DFT results

Formula; Theory; Mean-field Curie temperature by the fit to orders [K]
orthorhombic MnPrO3; r²SCAN+U fit to orders, mean field; 615